DFT results

DFT (PBEsol) gives a (100) film of Sc₅SbSe₅ (thickness t ≈ 12 Å (ordered-cell indices), Bi substitution at the outermost Sc sites) an E_vac − E_VBM of 4.1 eV. hybrid DFT (HSE06) gives the (001) facet of KRbS in Pnma, No. 62 (9.4 Å thin film) an E_vac − E_VBM of 3.4 eV. DFT (r2SCAN) gives the (001) facet of RhSbS in P2₁3, No. 198 (12.0 Å thin film) an E_vac − E_VBM of 5.0 eV. rMS-RPBEl predicts that the (010) facet of Ge₃Si in Pmc2₁, No. 26 (H-terminated 13.7 Å slab) has an E_vac − E_VBM of 4.3 eV. HISS gives a (111) film of CeO₂ (roughly 9 angstroms thick) an E_vac − E_VBM of 7.8 eV. hybrid DFT (HSE06) gives a neutral Se-on-In antisite in a sheet of InSbSSe2 (35-atom cell) (remark: doubtful) an E_vac − E_VBM of 5.3 eV. TASK gives a sheet of TeS2 in C2 (2 layers) an E_vac − E_VBM of 5.8 eV. GAM predicts that a sheet of Pt₃V₂S₃Se₇ (remark: doubtful) has an E_vac − E_VBM of 5.0 eV. DFT (PBEsol) gives the (110) facet of AgLa₃O₆ in P2/m, No. 10 (12.7 Å thin film) an E_vac − E_VBM of 5.5 eV. DFT (PBEsol) gives the (010) facet of Ga₅PAs₂Sb₂ in Cm, No. 8 (8.2 Å thin film) an E_vac − E_VBM of 4.9 eV. DFT (PBEsol) gives the (010) facet of Al₃Ga₂PAs₄ in Imm2, No. 44 (8.0 Å thin film) an E_vac − E_VBM of 5.3 eV. hybrid DFT (HSE06) predicts that the (10-10) facet of Sn₂SrSe₃ in P-3m1, No. 164 (3.7 Å thin film) has an E_vac − E_VBM of 5.0 eV. hybrid DFT (HSE06) gives the (10-11) surface of KTaO3 in R-3 (13.6 Å film) an E_vac − E_VBM of 6.8 eV. HLE16 predicts that the (010) facet of AlGa₂PAs₂ in Imm2, No. 44 (11.9 Å thin film) has an E_vac − E_VBM of 6.5 eV. r²SCAN+D3(BJ)-ATM predicts that the (100) facet of Li₂RbF₃ in I4/mmm, No. 139 (9.6 Å thin film) has an E_vac − E_VBM of 7.2 eV. DFT (r2SCAN) gives the (010) facet of Ba₄PI₅ in C2/m, No. 12 (9.7 Å thin film) an E_vac − E_VBM of 4.0 eV. DFT-LDA gives the (11-20) surface of InAlBP3 in P3m1 (5.6 Å film) an E_vac − E_VBM of 5.1 eV. DFT-LDA gives the (010) facet of SnPb₂S₃ in Pmmn, No. 59 (18.6 Å thin film) an E_vac − E_VBM of 4.6 eV. TPSS predicts that the (010) facet of SrTeO₄ in P2/c, No. 13 (12.1 Å thin film) has an E_vac − E_VBM of 5.4 eV. HSEsol gives the (11-20) facet of CoAuS₂ in P6₃/mmc, No. 194 (5.0 Å thin film) an E_vac − E_VBM of 6.0 eV. hybrid DFT (HSE06) predicts that a sheet of LaOAt has an E_vac − E_VBM of 6.6 eV. DFT (PBEsol) gives the (10-10) surface of Cd5ZnTe6 in P31m (13.6 Å film) an E_vac − E_VBM of 5.3 eV. DFT (PBEsol) predicts that the (110) facet of ZnTlLiSe₂ in C2/m, No. 12 (11.6 Å thin film) has an E_vac − E_VBM of 5.3 eV. hybrid DFT (HSE06) gives the (11-20) facet of RhLiRb₂H₆ in P-3m1, No. 164 (11.8 Å thin film) an E_vac − E_VBM of 5.2 eV.